DFT results

HISS predicts that N on O's site near the interface of SiO2 on Si(001) (layer: amorphous SiO2, distance from interface 2: 0.5 Å, bonded atoms: 2 Si) (remark: one site in one model; shallow levels aren't counted) has a stable charge with the Fermi level at the VBM of Si of 0.00 e and a stable charge with the Fermi level at the CBM of Si of -1 e.